DFT results

Task: estimate the PBE result for Ga$_2$Al$_2$NAs$_3$ (R3m).
Answer: formation enthalpy -0.21 eV per atom

Task: estimate the LDA result for ordered Ga$_{0.75}$Al$_{0.25}$As (Pmm2).
Answer: formation enthalpy -0.37 eV per atom

Task: estimate the PBE+D3(BJ) result for chalcopyrite zinc germanium arsenide (I-42d).
Answer: formation enthalpy -0.12 eV per atom
As measured, it has a formation enthalpy of -73.2 kJ/mol.

Task: estimate the revPBE result for NaTiNCl (R3m).
Answer: formation enthalpy -1.30 eV per atom

Q: What does PBE+U give for Ba2SrV6O18 (C222)?
A: The formation enthalpy is -2.69 eV per atom.

Q: What does LAK give for SrLa$_2$SnO$_6$ (R32) (remark: doubtful: it includes the strain energy of another functional's geometry)?
A: The formation enthalpy is -2.85 eV per atom.

Task: estimate the PBEsol result for MnFe$_2$Co (Pmmm) (remark: doubtful: it includes the strain energy of another functional's geometry).
Answer: formation enthalpy 0.06 eV per atom

Q: What does r²SCAN give for ordered MnGeSeTe$_{0.5}$S$_{0.5}$ (Pm) (remark: not the ground state; doubtful: it includes the strain energy of another functional's geometry)?
A: The formation enthalpy is -0.40 eV per atom.

Task: estimate the MACE-MPA-0 (machine-learned potential) result for PbHg$_3$SeTe$_3$ (P4/mmm).
Answer: formation enthalpy -0.13 eV per atom

Q: What does PBEsol give for InB$_4$As$_5$ (R3m)?
A: The formation enthalpy is 0.09 eV per atom.

Q: What does PET-MAD-S 1.6 (machine-learned potential) give for ordered Ta$_{1.5}$Nb$_{1.5}$Ga (Pmm2)?
A: The formation enthalpy is -0.21 eV per atom.

Q: What does PET-MAD-S 1.6 (machine-learned potential) give for SrCdPF (P4/nmm)?
A: The formation enthalpy is -2.04 eV per atom.

Task: estimate the PBE+D3(BJ) result for ordered Mg$_{0.8}$Cd$_{0.2}$O (I4/m) (remark: doubtful: it includes the strain energy of another functional's geometry).
Answer: formation enthalpy -2.44 eV per atom

Q: What does SevenNet-l3i5 (machine-learned potential) give for RuIr$_2$ (P-3m1)?
A: The formation enthalpy is -0.01 eV per atom.

Q: What does PBEsol give for MnFe$_2$NiGe$_2$ (P3m1)?
A: The formation enthalpy is -0.19 eV per atom.

Q: What does SevenNet-l3i5 (machine-learned potential) give for NbW3 (Cmmm)?
A: The formation enthalpy is -0.05 eV per atom.

Task: estimate the PBE result for Ba$_2$LaTaO$_6$ (R-3).
Answer: formation enthalpy -3.10 eV per atom

Task: estimate the PBE result for MoP (molybdenum phosphide) (Fm-3m).
Answer: formation enthalpy 0.00 eV per atom

Task: estimate the LAK result for LaTaO$_4$ (lanthanum tantalate) (Cmmm).
Answer: formation enthalpy -3.39 eV per atom

Q: What does PBEsol give for V6GeAl (Pm-3)?
A: The formation enthalpy is -0.26 eV per atom.

Task: estimate the PBE result for ZrSiGe$_2$ (Amm2).
Answer: formation enthalpy -0.09 eV per atom

Q: What does r²SCAN give for SnSi7C4 (P3m1) (remark: doubtful: it includes the strain energy of another functional's geometry)?
A: The formation enthalpy is 0.16 eV per atom.

Task: estimate the RPBE result for Sc$_3$InO$_6$ (Pc) (remark: doubtful: it includes the strain energy of another functional's geometry).
Answer: formation enthalpy -2.78 eV per atom

Q: What does LDA give for ordered Mg$_{0.5}$Zn$_{1.5}$PbSe$_3$ (P31m)?
A: The formation enthalpy is -0.54 eV per atom.

Task: estimate the MACE-MPA-0 (machine-learned potential) result for Al$_2$Ga$_2$SiO$_8$ (C2/m).
Answer: formation enthalpy -2.63 eV per atom

Task: estimate the revTPSS result for HfWO$_4$ (P4/mmm) (remark: doubtful: it includes the strain energy of another functional's geometry).
Answer: formation enthalpy -2.38 eV per atom

Task: estimate the PET-OMat-S (machine-learned potential) result for Hf$_2$Ti$_2$NbN$_5$ (I4mm).
Answer: formation enthalpy -1.62 eV per atom

Q: What does SCAN give for NaTlZn$_2$F$_6$ (Pmm2) (remark: doubtful: it includes the strain energy of another functional's geometry)?
A: The formation enthalpy is -2.51 eV per atom.

Q: What does revPBE give for LaNiIn2 (Cmmm)?
A: The formation enthalpy is -0.36 eV per atom.

Task: estimate the LDA result for CuSe$_2$NbO$_7$ (Cmcm) (remark: doubtful: it includes the strain energy of another functional's geometry).
Answer: formation enthalpy -1.51 eV per atom

Task: estimate the SCAN result for PbGeO$_2$ (Cmc2$_1$) (remark: doubtful: it includes the strain energy of another functional's geometry).
Answer: formation enthalpy -1.18 eV per atom

Task: estimate the PBEsol result for Ga3As2Sb (I-4m2).
Answer: formation enthalpy -0.22 eV per atom